PBE gives CoIrAl2 in Fm-3m (on the lattice of LiIrAl2) a calculated VBM–CBM gap of 0.0 eV.

PBEsol predicts that rhombohedral ordered KCl0.5Br0.5 in R-3m (+2.25% (0001) biaxial strain) has a calculated direct band gap of 4.540 eV.